Calculated properties

| compound | system | method | remark | EB(In 3d) − ⟨EB(In 3d, defect-free film)⟩ [eV] |
|---|---|---|---|---|
| amorphous InGaZnO4 of low density (5.53 g/cm³) | In atom (neighbours O at 2.07, 2.07, 2.11, 2.28, 2.39 and 2.48 Å; nearest metal Zn at 3.10 Å), defect-free, quenched sample 8 | r²SCAN ΔSCF | not checked against measurements; a learned potential made the glass | -0.18 |